Computed values

Q: What does DFT-PBEsol give for Cu2SSe (space group R-3m)?
A: The density of states within about 0.4 eV of the Fermi energy is 0.501 states/eV per atom.